| compound | space group | system | theory | remark | result |
|---|---|---|---|---|---|
| Ni3Ba2NaO6 | #69 | - | AK13 | - | largest local spin magnetic moment μ_spin 0.368 μ_B |
| TmVO4 | I41/a | (001) surface, 5.5 Å film | DFT-HSE06 | - | largest local spin magnetic moment μ_spin 1.953 μ_B |
| CaHe2ZrF6 | #225 | neutral Zr monovacancy, periodic cell with 40 atoms | DFT-PBEsol | doubtful: the cell's symmetry or starting geometry may have kept it from a lower structure | largest local spin magnetic moment μ_spin 0.657 μ_B |
| BiRhBaO6(11-20) slab | #149 | 10.8 Å thick | DFT-PBEsol | - | largest local spin magnetic moment μ_spin 0.571 μ_B |
| AlFeMn2 | #216 | - | r2SCAN+rVV10 | doubtful: a reported test of magnetic order or of stability may not show what is said of it | largest local spin magnetic moment μ_spin 3.491 μ_B |
| K2NiF4-type Ca2SiO4 | I4/mmm | Bi substituting for Ca, 1 in 18 | DFT-r2SCAN | doubtful | largest local spin magnetic moment μ_spin 0.172 μ_B |
| TiVO4 | Pmma | - | HISS | - | largest local spin magnetic moment μ_spin 0.867 μ_B |
| NdCsS2(11-20) slab | #166 | 6.3 Å thick | r2SCAN+SOC | - | largest local spin magnetic moment μ_spin 2.788 μ_B; largest single-atom μ_orb (magnitude) 0.602 μ_B |
| InVF3(110) slab | #12 | 11.1 Å thick | vdW-DF | - | largest local spin magnetic moment μ_spin 2.324 μ_B |
| CrLi2O2F | #164 | - | DFT-r2SCAN | not the ground state | largest local spin magnetic moment μ_spin 2.581 μ_B |
| monoclinic arsenic telluride | - | vanadium substituting for Te (site 3 of 3), 1 of 18 replaced | RS-DDH | - | largest local spin magnetic moment μ_spin 2.159 μ_B |
| CuYF6 | #148 | - | DFT-r2SCAN | - | largest local spin magnetic moment μ_spin 1.266 μ_B |